Measurements on Si (Fd-3m) find a defect level above the valence band of 0.73 eV (for Te, double donor, Te+/Te2+ (A-center), optical threshold, approximate, photo-ESR) and a defect level below the conduction band of 198.8 meV (for Te, double donor, 0/+, isolated, ground state 1s(A1)).
Q: What does HSE06 give for Te on Si's site in diamond cubic Si (Fd-3m) (remark: a less sure level)?
A: The (2+/+) thermodynamic transition level above the valence band edge is 0.67 eV and the (2+/+) thermodynamic transition level below the conduction band edge is 0.47 eV.

Q: What does HSE06 give for Ta$_{i}$ in 3C-SiC (remark: a lower state may be missing; spin-orbit coupling matters here, and is left out; less sure for a partly filled d or f shell; a charge may not be stable; this method missed its lab check)?
A: The (4+/3+) thermodynamic transition level above the valence band edge is 0.53 eV and the (4+/3+) thermodynamic transition level below the conduction band edge is 1.69 eV.

Q: What does HISS give for v$_{Ge}$ in zinc-blende SiGe (F$\bar{4}$3m) (an ordered alloy, net spin 1 μB at charge -1 and 2 μB at charge -2) (remark: the same atoms are lower as another defect; the spin is unsure; this method missed its lab check)?
A: The (-/2-) thermodynamic transition level above the valence band edge is 1.03 eV and the (-/2-) thermodynamic transition level below the conduction band edge is 0.32 eV.

Task: estimate the r2SCAN+rVV10 with HSE06 band edges + a hydrogenic model with r2SCAN's band mass result for Ta$_{W}$ in 2H-WSe$_{2}$ (P6$_{3}$/mmc) (remark: spin-orbit coupling matters here, and is left out; less sure for a partly filled d or f shell; this method missed its lab check).
Answer: (0/-) thermodynamic transition level above the valence band edge 0.09 eV and (0/-) thermodynamic transition level below the conduction band edge 1.41 eV

Q: What does r²SCAN give for Ag$_{Ga}$ in wurtzite GaN (net spin 1 μB at charge -1 and 0 μB at charge -2, in a metastable form at charge -1) (remark: this method missed its lab check)?
A: The (-/2-) thermodynamic transition level above the valence band edge is 1.51 eV and the (-/2-) thermodynamic transition level below the conduction band edge is 0.86 eV.

Task: estimate the dielectric-dependent range-separated hybrid r2SCAN result for Ti-for-Hf substitution in a freestanding 1T-phase HfS$_{2}$ monolayer (remark: a charge is only barely stable; such values missed their lab check).
Answer: (-/2-) thermodynamic transition level above the valence band edge 3.05 eV, (-/2-) thermodynamic transition level below the conduction band edge 0.01 eV and ε(-1/-2) vs. vacuum -4.45 eV

Task: estimate the HSE06 result for interstitial B in cristobalite-like GeSe2 (I-42d) (remark: a lower state may be missing; the guest may have taken a host atom's site; the host's gap may be too narrow; this method missed its lab check).
Answer: (2+/+) thermodynamic transition level above the valence band edge 0.48 eV and (2+/+) thermodynamic transition level below the conduction band edge 2.00 eV

Task: estimate the DD-r2SCAN result for As$_{N}$ in beta-Si$_{3}$N$_{4}$ (on the N site with 3 Si neighbours at a mean 1.74 Å, net spin 0 μB at charge -2 and 1 μB at charge -3) (remark: it has rearranged away from the named sites; one charge is never the lowest (negative U)).
Answer: (2-/3-) thermodynamic transition level above the valence band edge 5.96 eV and (2-/3-) thermodynamic transition level below the conduction band edge 0.99 eV

Q: What does HSE06 give for Ga$_{Hf}$ in HfZrO$_{4}$ (Pc) (net spin 2 μB at charge +1 and 1 μB at charge 0, in a metastable form at charge 0) (remark: the same atoms are lower as another defect; the host itself traps this carrier about as well)?
A: The (+/0) thermodynamic transition level above the valence band edge is 0.67 eV and the (+/0) thermodynamic transition level below the conduction band edge is 4.95 eV.

Task: estimate the DD-r2SCAN result for interstitial O in β-Ga2O3 (C2/m) (in its lowest form at each charge) (remark: not checked against measurements).
Answer: (0/2-) thermodynamic transition level above the valence band edge 3.99 eV, shift per unit pressure of the (0/-2) defect level measured from the valence band edge, E$_{T}$ − E$_{V}$ 2 meV/GPa and d[E$_{C}$ − ε(0/-2)]/dP 42 meV/GPa

Task: estimate the r2SCAN+rVV10 with spin–orbit coupling result for substitutional point defect Cu_N in an unsupported h-BN monolayer (remark: such values missed their lab check).
Answer: (2+/+) thermodynamic transition level above the valence band edge -1.22 eV, ε(+2/+1) vs. vacuum -7.26 eV, (+/0) thermodynamic transition level above the valence band edge 1.16 eV, ε(+1/0) vs. vacuum -4.88 eV, (0/-) thermodynamic transition level above the valence band edge 4.43 eV and ε(0/-1) vs. vacuum -1.61 eV

Task: estimate the HSE06 result for Fe$_{Ti}$ in anatase TiO$_{2}$ (I4$_{1}$/amd) (in its lowest form at each charge) (remark: not checked against measurements).
Answer: (-/2-) thermodynamic transition level above the valence band edge 3.69 eV, shift per unit pressure of the (-1/-2) defect level measured from the valence band edge, E$_{T}$ − E$_{V}$ 23 meV/GPa and d[E$_{C}$ − ε(-1/-2)]/dP -24 meV/GPa

Task: estimate the DD-RSH-CAM result for N$_{i}$ in greenockite (CdS) (remark: a lower state may be missing; this method missed its lab check).
Answer: (2+/+) thermodynamic transition level above the valence band edge 0.39 eV, (2+/+) thermodynamic transition level below the conduction band edge 2.42 eV, (+/0) thermodynamic transition level above the valence band edge 1.80 eV, (+/0) thermodynamic transition level below the conduction band edge 1.01 eV, (0/-) thermodynamic transition level above the valence band edge 2.65 eV and (0/-) thermodynamic transition level below the conduction band edge 0.16 eV

Task: estimate the G0W0 from r2SCAN + r2SCAN relaxation energies result for As$_{i}$ in normal spinel MgAl$_{2}$O$_{4}$ (remark: a lower state may be missing; the host's gap may be too narrow; not converged with the cell's size; not checked against measurements).
Answer: (0/-) thermodynamic transition level above the valence band edge 5.93 eV

Q: What does HSE06 give for an adatom of H on free-standing monolayer WS2 (2H) under 4% biaxial tension (remark: a shallow level, mostly set by the cell's size; depends on the cell's size; the same atoms are lower as another defect; such values missed their lab check)?
A: The (+/0) thermodynamic transition level above the valence band edge is 0.88 eV, the (+/0) thermodynamic transition level below the conduction band edge is 0.50 eV and the ε(+1/0) vs. vacuum is -5.01 eV.

Q: What does G0W0 from r2SCAN + r2SCAN relaxation energies give for Zr$_{Si}$ in sinoite (Si$_{2}$ON$_{2}$) (remark: less sure for a partly filled d or f shell; the host's gap may be too narrow; not converged with the cell's size; not checked against measurements)?
A: The (0/2-) thermodynamic transition level above the valence band edge is 6.00 eV.

Task: estimate the HSE06 result for nitrogen substituting for oxygen in amorphous indium zinc oxide with In:Zn = 5:1 (mean over sites) (remark: a learned potential made the glass; not checked against measurements, and a related check on crystals missed).
Answer: (+/-) thermodynamic transition level above the valence band edge 1.77 eV

Task: estimate the r2SCAN+rVV10 result for free-standing 2H-MoSe$_{2}$ monolayer with Ge at the Se site (remark: the carrier is lower when delocalised; such values missed their lab check).
Answer: (+/0) thermodynamic transition level above the valence band edge -0.33 eV, (+/0) thermodynamic transition level below the conduction band edge 1.90 eV and ε(+1/0) vs. vacuum -5.91 eV

Task: estimate the DD-RSH-CAM result for Mg$_{Ge}$ in GeSi$_{3}$ (P$\bar{4}$m2) (an ordered alloy) (remark: a charge may not be stable; a less sure level; this method missed its lab check).
Answer: (0/-) thermodynamic transition level above the valence band edge 0.56 eV and (0/-) thermodynamic transition level below the conduction band edge 0.33 eV

Q: What does rev-vdW-DF2 give for a single Cl atom adsorbed on a suspended 2H-MoS$_{2}$ monolayer (remark: such values missed their lab check)?
A: The (+/0) thermodynamic transition level above the valence band edge is 0.20 eV, the (+/0) thermodynamic transition level below the conduction band edge is 1.53 eV, the ε(+1/0) vs. vacuum is -5.96 eV, the (0/-) thermodynamic transition level above the valence band edge is 1.04 eV, the (0/-) thermodynamic transition level below the conduction band edge is 0.69 eV and the ε(0/-1) vs. vacuum is -5.12 eV.

Task: estimate the dielectric-dependent range-separated hybrid r2SCAN result for substitutional defect Si_In in an unsupported InSe sheet one monolayer thick (remark: a shallow level, mostly set by the cell's size; depends on the cell's size; such values missed their lab check).
Answer: (+/0) thermodynamic transition level above the valence band edge 2.41 eV, (+/0) thermodynamic transition level below the conduction band edge 0.77 eV and ε(+1/0) vs. vacuum -4.54 eV

Task: estimate the DD-r2SCAN result for F on O's site next to interstitial H in α-quartz SiO2 (P3221) (in its lowest form at each charge) (remark: the pair may not be bound; not checked against measurements).
Answer: (0/2-) thermodynamic transition level above the valence band edge 9.20 eV, shift per unit pressure of the (0/-2) defect level measured from the valence band edge, E$_{T}$ − E$_{V}$ -31 meV/GPa and d[E$_{C}$ − ε(0/-2)]/dP 160 meV/GPa

Q: What does PBEsol on r2SCAN geometries give for an extra Mg atom in OSG (SiCOH) with a methyl group on every Si (mean over cells' lowest sites) (remark: not checked against measurements; the glass is a bond-switching model)?
A: The (2+/0) thermodynamic transition level above the valence band edge is 2.85 eV.

Q: What does r2SCAN+rVV10 give for N-for-S substitution in a freestanding 1T-phase SnS$_{2}$ monolayer (remark: the same atoms are lower as another defect; such values missed their lab check)?
A: The (2+/+) thermodynamic transition level above the valence band edge is -0.11 eV, the (2+/+) thermodynamic transition level below the conduction band edge is 2.06 eV, the ε(+2/+1) vs. vacuum is -7.22 eV, the (+/0) thermodynamic transition level above the valence band edge is -0.14 eV, the (+/0) thermodynamic transition level below the conduction band edge is 2.09 eV and the ε(+1/0) vs. vacuum is -7.25 eV.